bilayer of GaSe-type Ga2SSe (Se-Ga-Ga-S from the bottom) on HfS2 in AbC AccA stacking, stacking order: bottom → top, anions: uppercase, in-plane lattices: strained to match; optB86b-vdW (remark: not checked against measurements); dipole potential step (upper vacuum relative to lower vacuum): -198.2 mV; interlayer shear mode (SM) frequency for rigid layers: 14.9 cm⁻¹; rigid-layer compressional mode frequency: 30.2 cm⁻¹
AbBcA BaCcB-stacked bilayer Ga$_2$Te$_3$ (α-In$_2$Se$_3$ structure) with the tetrahedral sides facing outward, stacking order: bottom → top, anions: uppercase; rev-vdW-DF2 (remark: not checked against measurements; rough, as the gap is nearly or fully closed; a layer's own planes slip at some shifts, so it may keep its form only by symmetry); dipole potential step (upper vacuum relative to lower vacuum): 14.6 mV; interlayer shear mode (SM) frequency for rigid layers: 12.4 cm⁻¹; rigid-layer compressional mode frequency: 20.5 cm⁻¹; V$_{top}$ − V$_{bottom}$ (mean electrostatic potential at each layer's atoms): 5.5 mV
bilayer of HfSSe (Se-Hf-S from the bottom) on HfS$_2$ in AbC BaC stacking, stacking order: bottom → top, anions: uppercase, in-plane lattices: strained to match; HSE06-D3(BJ) on r2SCAN+rVV10 geometries (remark: not checked against measurements); dipole potential step (upper vacuum relative to lower vacuum): -19.7 mV
5-layer stack of H-MoTe2 in AbA BcB AbA BcB CaC stacking, stacking order: bottom → top, anions: uppercase; HSE06-D3(BJ) on r2SCAN+rVV10 geometries (remark: not checked against measurements); dipole potential step (upper vacuum relative to lower vacuum): -105.8 mV; perpendicular 2D polarization P$_⊥$ (positive from bottom to top): -0.937 pC/m
a bilayer of SnSSe (Se-Sn-S from the bottom) on ZrSe2 midway between AbC AbC and AbC BcA stacking, sites lettered from the bottom, anions in capitals, strained to a common lattice; HSE06-D3(BJ) on r2SCAN+rVV10 geometries (remark: not checked against measurements); dipole potential step (upper vacuum relative to lower vacuum): -313.1 mV
a bilayer of GaSe-type Ga2SSe (S-Ga-Ga-Se from the bottom) on H-MoTe2 in AbA BccB stacking, sites lettered from the bottom, anions in capitals, strained to a common lattice; HSE06-D3(BJ) on r2SCAN+rVV10 geometries (remark: not checked against measurements); dipole potential step (upper vacuum relative to lower vacuum): 222.2 mV
parallel AbC BccB stacking of a GaSe-prototype AlSe layer on a PtSe$_2$ layer, stacking order: bottom → top, anions: uppercase, in-plane lattices: strained to match; HSE06-D3(BJ) on r2SCAN+rVV10 geometries (remark: not checked against measurements); dipole potential step (upper vacuum relative to lower vacuum): 105.0 mV
bilayer of boron phosphide on MoSSe (S-Mo-Se from the bottom) in AbA Cb stacking, stacking order: bottom → top, anions: uppercase, in-plane lattices: strained to match; HSE06-D3(BJ) on r2SCAN+rVV10 geometries (remark: not checked against measurements); dipole potential step (upper vacuum relative to lower vacuum): 955.7 mV
GaSe-type In$_2$SSe bilayer in AbbA BccB stacking with the layers facing each other through their Se planes, each layer Se-In-In-S from the interface outward, stacking order: bottom → top, anions: uppercase; optB86b-vdW (remark: not checked against measurements); dipole potential step (upper vacuum relative to lower vacuum): -15.3 mV; interlayer shear mode (SM) frequency for rigid layers: 13.4 cm⁻¹; rigid-layer compressional mode frequency: 24.7 cm⁻¹; V$_{top}$ − V$_{bottom}$ (mean electrostatic potential at each layer's atoms): -14.7 mV
a bilayer of GaSe-type In2SSe (S-In-In-Se from the bottom) on InSe in AbbA CbbC stacking, sites lettered from the bottom, anions in capitals, strained to a common lattice; optB86b-vdW (remark: not checked against measurements); dipole potential step (upper vacuum relative to lower vacuum): 167.2 mV; interlayer shear mode (SM) frequency for rigid layers: 15.0 cm⁻¹; rigid-layer compressional mode frequency: 22.9 cm⁻¹
bilayer of GaSe-type In2SeTe (Se-In-In-Te from the bottom) midway between AbbA BaaB and AbbA CbbC stacking, stacking order: bottom → top, anions: uppercase; optB86b-vdW (remark: not checked against measurements); dipole potential step (upper vacuum relative to lower vacuum): 520.1 mV
bilayer of SnSSe (Se-Sn-S from the bottom) on HfSe$_2$ in AbC AcB stacking, stacking order: bottom → top, anions: uppercase, in-plane lattices: strained to match; HSE06-D3(BJ) on r2SCAN+rVV10 geometries (remark: not checked against measurements); dipole potential step (upper vacuum relative to lower vacuum): -293.6 mV
a bilayer of HfSSe (Se-Hf-S from the bottom) on HfSe2 midway between AbC AcB and AbC BaC stacking, sites lettered from the bottom, anions in capitals, strained to a common lattice; rev-vdW-DF2 (remark: not checked against measurements); dipole potential step (upper vacuum relative to lower vacuum): 37.0 mV
bilayer of SnSSe (S-Sn-Se from the bottom) in AbC AcB stacking, stacking order: bottom → top, anions: uppercase; optB86b-vdW (remark: not checked against measurements); dipole potential step (upper vacuum relative to lower vacuum): 578.9 mV; interlayer shear mode (SM) frequency for rigid layers: 17.5 cm⁻¹; rigid-layer compressional mode frequency: 29.3 cm⁻¹